First-principles data

At the r2SCAN+rVV10 level, Ca6ZrSe8 (Fm-3m) shows a vibrational free energy at 50 K of 28 meV/atom, a vibrational free energy at 100 K of 24 meV/atom, a vibrational free energy at 200 K of 4 meV/atom, a vibrational free energy at 298 K of -27 meV/atom, a vibrational free energy at 600 K of -165 meV/atom and a vibrational free energy at 1000 K of -408 meV/atom. According to r2SCAN+rVV10, ordered In0.875Al0.125As (F-43m) has a vibrational free energy at 50 K of 28 meV/atom, a vibrational free energy at 100 K of 23 meV/atom, a vibrational free energy at 200 K of 1 meV/atom, a vibrational free energy at 298 K of -32 meV/atom, a vibrational free energy at 600 K of -177 meV/atom and a vibrational free energy at 1000 K of -429 meV/atom. According to r2SCAN, Na2Mg2RuH8 (Pbam) has a vibrational free energy at 50 K of 131 meV/atom, a vibrational free energy at 100 K of 129 meV/atom, a vibrational free energy at 200 K of 123 meV/atom, a vibrational free energy at 298 K of 111 meV/atom, a vibrational free energy at 600 K of 48 meV/atom and a vibrational free energy at 1000 K of -81 meV/atom. According to r2SCAN, Hf6Pt7Al16 (Fm-3m) has a vibrational free energy at 50 K of 40 meV/atom, a vibrational free energy at 100 K of 36 meV/atom, a vibrational free energy at 200 K of 20 meV/atom, a vibrational free energy at 298 K of -5 meV/atom, a vibrational free energy at 600 K of -126 meV/atom and a vibrational free energy at 1000 K of -344 meV/atom. According to r2SCAN, Rb3K3HgF8 (R-3m) has a vibrational free energy at 50 K of 28 meV/atom, a vibrational free energy at 100 K of 23 meV/atom, a vibrational free energy at 200 K of 1 meV/atom, a vibrational free energy at 298 K of -31 meV/atom, a vibrational free energy at 600 K of -174 meV/atom and a vibrational free energy at 1000 K of -424 meV/atom. According to r2SCAN, CaSnRuO6 (P-31c) has a vibrational free energy at 50 K of 65 meV/atom, a vibrational free energy at 100 K of 63 meV/atom, a vibrational free energy at 200 K of 53 meV/atom, a vibrational free energy at 298 K of 37 meV/atom, a vibrational free energy at 600 K of -52 meV/atom and a vibrational free energy at 1000 K of -224 meV/atom. At the r2SCAN level, double perovskite Cs2NaBiF6 shows a vibrational free energy at 50 K of 28 meV/atom, a vibrational free energy at 100 K of 22 meV/atom, a vibrational free energy at 200 K of -2 meV/atom, a vibrational free energy at 298 K of -36 meV/atom, a vibrational free energy at 600 K of -186 meV/atom and a vibrational free energy at 1000 K of -443 meV/atom. According to r2SCAN, gamma-CuMoO4 has a vibrational free energy at 50 K of 69 meV/atom, a vibrational free energy at 100 K of 67 meV/atom, a vibrational free energy at 200 K of 57 meV/atom, a vibrational free energy at 298 K of 40 meV/atom, a vibrational free energy at 600 K of -50 meV/atom and a vibrational free energy at 1000 K of -223 meV/atom. At the r2SCAN+rVV10 level, CsBiZnTe3 (Cmcm) shows a vibrational free energy at 50 K of 14 meV/atom, a vibrational free energy at 100 K of 5 meV/atom, a vibrational free energy at 200 K of -29 meV/atom, a vibrational free energy at 298 K of -75 meV/atom, a vibrational free energy at 600 K of -261 meV/atom and a vibrational free energy at 1000 K of -568 meV/atom. At the r2SCAN level, Hf5GaSb3 (P63/mcm) shows a vibrational free energy at 50 K of 24 meV/atom, a vibrational free energy at 100 K of 19 meV/atom, a vibrational free energy at 200 K of -4 meV/atom, a vibrational free energy at 298 K of -38 meV/atom, a vibrational free energy at 600 K of -188 meV/atom and a vibrational free energy at 1000 K of -446 meV/atom. According to r2SCAN+rVV10, Cs2Ag2TiS4 (P42/mcm) has a vibrational free energy at 50 K of 29 meV/atom, a vibrational free energy at 100 K of 23 meV/atom, a vibrational free energy at 200 K of -2 meV/atom, a vibrational free energy at 298 K of -37 meV/atom, a vibrational free energy at 600 K of -188 meV/atom and a vibrational free energy at 1000 K of -446 meV/atom. According to r2SCAN+U, Zn2Al3CrO8 (R-3m) has a vibrational free energy at 50 K of 82 meV/atom, a vibrational free energy at 100 K of 81 meV/atom, a vibrational free energy at 200 K of 76 meV/atom, a vibrational free energy at 298 K of 66 meV/atom, a vibrational free energy at 600 K of 0.0 meV/atom and a vibrational free energy at 1000 K of -141 meV/atom.